DFT results

Crystal; System; Functional; Remark; Change in electrostatic potential from the vacuum below to the vacuum above [V]
heterostructure of monolayer PtSe2 on polar monolayer CuBiP2S6; √3×√3/1×1 supercell, twist angle 30°, polar layer strained to match, its polarization pointing toward PtSe2, which is on its Cu side; optB86b-vdW; not checked against measurements; 0.299
monolayer InS isostructural with GaSe, on a monolayer of polar In2S3 isostructural with α-In2Se3; 1×1 on 1×1 supercell, polar layer strained to match, its dipole pointing toward the GaSe-type InS on its fourfold side; HSE06-D3(BJ) on r2SCAN+rVV10 geometries; not checked against measurements; 1.693
monolayer AlTe isostructural with GaSe, on a monolayer of polar In2S3 isostructural with α-In2Se3; 1×1 on 1×1 supercell, polar layer strained to match, its dipole pointing toward the GaSe-type AlTe on its fourfold side; optB86b-vdW; not checked against measurements; 1.569
an α-In2Se3-type monolayer of Ga2Se2Te (Se-Ga-Se-Ga-Te from the bottom); the polar form is the one with its fourfold metal below, in the reversed form with its fourfold metal above, on the polar form's lattice; GGA-PBEsol; not checked against measurements; 1.358
monolayer ZrS2 on a polar monolayer of α-In2Se3-type Ga2Se3; 1×1 on 1×1 cells, the polar layer strained to fit, the polar layer's dipole towards ZrS2, which lies on its fourfold side; rev-vdW-DF2; "not checked against measurements; rough, as the gap is nearly or fully closed"; 0.349